{"compound": "one Fe atom on free-standing monolayer 1H-WS2 with a vacancy of one W and all its six S neighbours", "system": "where it lands", "method": "r2SCAN+rVV10", "Bader charge of Fe [e]": 0.38, "atomic moment of iron by Hirshfeld analysis [Bohr magnetons]": 3.48, "net spin magnetization [Bohr magnetons]": 2, "d_min(Fe–W) [Å]": 2.98}
{"compound": "AlN", "space_group": "P63mc", "system": "Fe on Al's site at the I2 stacking fault on (0001), charge 0", "method": "DFT (r2SCAN)", "net atomic charge of Fe from Bader analysis, site nearest the fault plane [e]": 1.50, "d_min(Fe–X) at the site nearest the fault plane, X = any neighboring atom [Å]": 1.957, "QTAIM charge of Fe at a site remote from the fault [e]": 1.53, "shortest bond length of Fe in the bulk-like region away from the fault [Å]": 1.957, "relaxation volume at a bulk-like site far from the fault plane [Å3]": 2.6}